Simulation summary

formula; symmetry; method; result
Sr2CuFeO3S; P4/nmm; r2SCAN; enthalpy of formation -2.11 eV atom⁻¹
NbGaGe; Fdd2, No. 43; r²SCAN+rVV10; bulk modulus 152 GPa